Computed values

crystal & symmetry & case & method & substitution energy [eV] \\
\hline
Ca4MgIn3 & R-3m & Ge substituting for In (14-fold site), 1 in 12 & PET-OMat-S (machine-learned potential) & -0.11 \\